{"compound": "Co2SbO6", "space_group": "P-31m", "method": "LDA", "magnetization M [μ_B/atom]": 0.11}
{"compound": "intermetallic Cr3Ru", "space_group": "#63", "method": "r2SCAN", "remark": "doubtful", "magnetization M [μ_B/atom]": 0.47}
{"compound": "Pb2CuReO6 (lead copper rhenium oxide)", "space_group": "#225", "method": "PBEsol", "magnetization M [μ_B/atom]": 0.04}
{"compound": "Sr2CaRuO6 (strontium calcium ruthenium oxide)", "space_group": "#87", "system": "under biaxial strain of -1.6% in the (001) plane", "method": "HSE06", "magnetization M [μ_B/atom]": 0.20}
{"compound": "intermetallic Co3Cu3Sn2", "space_group": "#47", "method": "PBEsol", "magnetization M [μ_B/atom]": 0.14}
{"compound": "Mn2Co4SiGe", "space_group": "#123", "method": "PBEsol+SOC", "magnetization M [μ_B/atom]": 1.25}
{"compound": "MnNiGe (manganese nickel germanide)", "space_group": "#194", "system": "↑↓↑↓ spin order", "method": "HSE06", "magnetization M [μ_B/atom]": 0.00}
{"compound": "Cr3Fe", "space_group": "Cmcm", "method": "MVS", "remark": "doubtful", "magnetization M [μ_B/atom]": 0.35}